First-principles data

orthorhombic Sr2Ca2SiGe (Imma, orthorhombic) by PBEsol => formation energy -0.51 eV per atom
rhombohedral Ba2Au3 (R-3m, rhombohedral) by PBEsol => calculated band gap 0.00 eV
tetragonal SrRuGe3(100) surface (I4mm, tetragonal), t_film = 8.9 Å by r2SCAN => surface energy 0.94 J/m²
ScInS3, neutral vacancy on the Sc sublattice (V_Sc) in a sheet, supercell of 20 atoms by HSE06 (remark: doubtful: the cell, or its vacuum, may be too small for this result) => ionization potential 6.94 eV
monoclinic CoRh2Pd12 (C2/m, monoclinic) by HSE06 => calculated band gap 0.00 eV
orthorhombic Sn2Ge8Se3S3Te4 (Amm2, orthorhombic) by r2SCAN (remark: doubtful: the gap is so narrow that the bands may be inverted) => hole mass (harmonic mean over directions) 0.146 m_e
Sc6MnAs2 (P-62m), neutral O interstitial, 27-atom cell by PBEsol+U => density of states within about 0.4 eV of the Fermi level 0.820 states/eV per atom
trigonal MoVSe2Te2 (P3m1, trigonal), Ta substituting for vanadium (Ta_V), site fraction 1/4 by r2SCAN => density of states within about 0.4 eV of the Fermi level 0.186 states/eV per atom, spin polarisation near the Fermi level -5.74 %, net spin moment of the cell 3.864 μB, largest spin moment on one atom 1.287 μB
rhombohedral Ga5N4P (R3m, rhombohedral), neutral vacancy on the Ga sublattice (V_Ga) (site 2 of 5), supercell of 30 atoms by PBEsol => density of states within about 0.4 eV of the Fermi level 0.266 states/eV per atom
BiSb3Te6 (P21/m) by r2SCAN (remark: doubtful: it includes the strain energy of another functional's geometry) => formation energy -0.12 eV per atom
MoIr2Al (P4/mmm), Ag substituting for Ir, 1 in 16 by HSE06 => density of states within about 0.4 eV of the Fermi level 0.277 states/eV per atom
trigonal HfV3Al2C2 (P3m1, trigonal), Ti substituting for vanadium (Ti_V) (site 3 of 3), site fraction 1/12 by r2SCAN+SOC => density of states within about 0.4 eV of the Fermi level 0.501 states/eV per atom
MgLa3Al2 (P-3m1) by r2SCAN+D4 => volume 28.5 Å³ per atom
tetragonal Ba3LaO4 (I4/mmm, tetragonal) by N12 (remark: doubtful: it includes the strain energy of another functional's geometry) => formation energy -2.52 eV per atom
hexagonal MgScAu2 (P63/mmc, hexagonal) by PBEsol (remark: without LO-TO splitting) => highest zone-center phonon frequency 298 cm⁻¹
Pt2Cu (I4/mmm), (001) surface, 16.7 Å film by PBEsol => density of states within about 0.2 eV of the Fermi level 1.356 states/eV per atom